Computed values

Task: estimate the LAK ΔSCF on r2SCAN geometries result for a Ga atom (neighbours O at 1.86, 1.89 and 1.91 Å; H at 1.63 Å; nearest metal Zn at 2.69 Å; 1.63 Å from the defect) at an O vacancy holding one H (charge -1; as H on metal; the missing O was bonded to 1 In, 1 Ga and 1 Zn; nearest metals In at 1.5 Å, Ga at 1.7 Å, Zn at 1.9 Å, Zn at 3.4 Å and Zn at 3.4 Å) in low-density non-crystalline InGaZnO<sub>4</sub> (mass density 5.24 g/cm³) (remark: not checked against measurements; a learned potential made the glass; metals trap two of the electrons, and in HSE06 such forms are almost never as stable as charge +1; without the cell's charged background, about 0.2 eV higher per unit of positive charge).
Answer: core-level Ga 2p binding-energy shift (relative to its element's mean in the defect-free film) -0.07 eV